First-principles data

DFT-LDA gives rhombohedral ordered In0.4Al0.6As0.8Sb0.2 (space group R3m, No. 160) (lattice parameters set to In2Al3P4Sb values) a computed band gap of 0.71 eV.

vdW-DF3-opt2 predicts that hexagonal Si1 Zr2 (space group P6_3/mmc, No. 194) has a computed band gap of 0.00 eV. Experiment gives Si1 Zr2 (tetragonal, I4/mcm) a band gap of 0 eV (metallic, no gap).

r2SCAN+SOC predicts that rhombohedral Ge2 La2 Se1 (space group R-3m, No. 166) (at 4 GPa) has a computed band gap of 0.00 eV.

HSE gives cubic ordered Mg2Sn0.5Ge0.5O4 (space group F-43m, No. 216) a computed band gap of 4.45 eV.